Computed values

compound, symmetry, functional, bulk modulus B0 [GPa]
CoAg2Al, P3m1, PET-OMat-S (machine-learned potential), 104